DFT results

With r2SCAN, we obtain for NiW8 (I4/mmm) a density of states N(E) averaged over approximately EF ± 0.2 eV of 0.676 states/eV per atom. With BLYP, we obtain for NbIr (P2/m) (remark: doubtful: it includes the strain energy of another functional's geometry) a ΔHf of -0.5 eV per atom.